Simulation summary

compound	symmetry	case	theory	energy relative to the unstrained structure [meV atom⁻¹]	average in-plane normal stress (+ tensile, − compressive) [GPa]
HgSe	#62	under biaxial strain of -2.25% in the (100) plane	rVV10	4.780	-1.142